First-principles data

P212121 Ag2SiO3 (001)/F-43m AlP (110) heterojunction; r2SCAN+rVV10 with HSE06 band edges; valence offset (film less substrate) -0.12 eV; conduction offset (film less substrate) -0.36 eV
F-43m HfPdSn (110)/P42/mnm MgF2 (100) heterojunction; r2SCAN+rVV10 with HSE06 band edges; valence offset (film less substrate) 6.75 eV; conduction offset (film less substrate) -2.30 eV
P21/c TlAsS2 (001)/P63mc GaN (0001)A heterojunction; r2SCAN+rVV10 with HSE06 band edges; valence offset (film less substrate) 1.32 eV; conduction offset (film less substrate) 0.28 eV
Aem2 Bi2TeO5 (100)/P4/nmm SnO (001) heterojunction; r2SCAN+rVV10 with HSE06 band edges; valence offset (film less substrate) -2.24 eV; conduction offset (film less substrate) 0.60 eV
F-43m AgI (110)/P-4m2 InGaSb2 (100) [zincblende (110)] heterojunction; HSE06 (remark: not checked against measurements); valence offset (film less substrate) -1.24 eV; conduction offset (film less substrate) 0.91 eV
I4/mcm CsN3 (101)/P63mc ZnO (10-10) heterojunction; r2SCAN+rVV10 with HSE06 band edges; valence offset (film less substrate) -0.90 eV; conduction offset (film less substrate) 1.99 eV
Cmcm Gd3NbO7 (111)/Ibam SiS2 (110) heterojunction; r2SCAN+rVV10 with HSE06 band edges (remark: 4f levels left out); valence offset (film less substrate) 0.26 eV; conduction offset (film less substrate) 0.65 eV
Imma MgB7 (011)/R3m GeTe (11-20) heterojunction; r2SCAN+rVV10 with HSE06 band edges; valence offset (film less substrate) -0.90 eV; conduction offset (film less substrate) 0.55 eV
P21/c As2Se3 (010)/Pmc21 ScAlN2 (110) [wurtzite (10-10)] heterojunction; r2SCAN+rVV10 with HSE06 band edges; valence offset (film less substrate) 0.36 eV; conduction offset (film less substrate) -1.88 eV
I-42d MgSiAs2 (100)/I-42d MgGeP2 (100) heterojunction, lattice match 2; r2SCAN+rVV10 with dielectric-dependent hybrid r2SCAN band edges (remark: not checked against measurements); valence offset (film less substrate) 0.30 eV; conduction offset (film less substrate) 0.01 eV
F-43m ZnS (110)/R-3 MgPdF6 (01-12) heterojunction; r2SCAN+rVV10 with HSE06 band edges; valence offset (film less substrate) 3.06 eV; conduction offset (film less substrate) 2.23 eV
I-42d CaGeN2(001) on I41/amd BaCu2O2(001); r2SCAN+rVV10 with HSE06 band edges; valence offset (film less substrate) -0.57 eV; conduction offset (film less substrate) 0.85 eV
I-42d CuInTe2 (110)/C2/c SrAl4O7 (001) heterojunction; r2SCAN+rVV10 with HSE06 band edges; valence offset (film less substrate) 2.95 eV; conduction offset (film less substrate) -1.81 eV
I-42d ZnSnSb2 (100)/P-4m2 CdZnTe2 (001) [zincblende (100)] heterojunction, lattice match 3; r2SCAN+rVV10 (remark: not checked against measurements); valence offset (film less substrate) 0.50 eV; conduction offset (film less substrate) -0.56 eV
I-42d AgAlS2 (110)/Fd-3m Si (110) heterojunction, lattice match 2; r2SCAN+rVV10 with dielectric-dependent hybrid r2SCAN band edges (remark: this method missed its lab check); valence offset (film less substrate) -1.95 eV; conduction offset (film less substrate) 0.74 eV
P63mc CuI(10-10) on C2/m In2Ge2O7(111); r2SCAN+rVV10 with HSE06 band edges; valence offset (film less substrate) 2.95 eV; conduction offset (film less substrate) 1.67 eV